Hf5ZrC4 (C2/m) by r2SCAN meta-GGA -> elastic stiffness C11 358 GPa, elastic stiffness C12 92.0 GPa, elastic stiffness C13 98.7 GPa, elastic stiffness C22 384 GPa, elastic stiffness C23 89.7 GPa, elastic stiffness C33 305 GPa